Simulation summary

compound & symmetry & method & result \\
\hline
Ca$_{6}$N$_{3}$H$_{2}$I & P-3m1 & DFT-r2SCAN & average electron effective mass 1.10 m_e \\
CoFe$_{14}$Si & Cmmm & DFT-r2SCAN & stiffness matrix element C$_{11}$ 213 GPa; stiffness matrix element C$_{12}$ 158 GPa; stiffness matrix element C$_{13}$ 146 GPa; stiffness matrix element C$_{22}$ 315 GPa; stiffness matrix element C$_{23}$ 69.8 GPa; stiffness matrix element C$_{33}$ 322 GPa \\
RbSbP$_{2}$O$_{8}$ & P-3 & DFT-r2SCAN & hole effective mass in the ab plane 5.2 m_e; hole effective mass along [001] 2.3 m_e \\
GaV$_{4}$C$_{2}$As & P-6m2 & DFT-r2SCAN & bare plasma frequency ω$_{pl}$ 3.42 eV; rms Fermi velocity ⟨v_F²⟩^(1/2) 3.17 ×10⁵ m/s; ρ·λ 14.4 ×10⁻¹⁶ Ω m²; ħω_p,min 1.99 eV; maximum plasma frequency 3.95 eV; best-axis ρλ 10.8 ×10⁻¹⁶ Ω m² \\
ZnPd$_{2}$Hf$_{3}$ & P4mm & DFT-r2SCAN & colour parameter L* 76; redness (a*) 2; CIELAB b* (+ yellow, − blue) 1; C*$_{ab}$ 2 \\
CaScGe & P4/nmm & DFT-r2SCAN & atomic volume 24.9 A^3/atom \\
C5H4CoNO3P & P21/c & r2SCAN+rVV10 & magnetic moment 0.10 Bohr magnetons per atom \\
Mg$_{2}$Rb$_{2}$HF$_{5}$ & P4/mmm & DFT-r2SCAN & enthalpy of formation -3.00 eV atom⁻¹ \\
Y2MoO3(SeO3)3 & P-1 & DFT-r2SCAN & average partial charge on yttrium by Bader partitioning 2.34 e; average partial charge on molybdenum by Bader partitioning 2.80 e; average partial charge on selenium by Bader partitioning 2.11 e; average partial charge on oxygen by Bader partitioning -1.15 e \\
HfPd2 & I4/mmm & DFT-r2SCAN & B$_{0}$ 172 GPa \\
LaPt5Sb & R-3 & DFT-r2SCAN & bulk resistivity times mean free path along the axis where the product is largest 42.7 ×10⁻¹⁶ Ω m² \\
Ag$_{2}$PtY & I4/mmm & DFT-r2SCAN & bulk resistivity times mean free path along the axis where the product is largest 18.1 ×10⁻¹⁶ Ω m² \\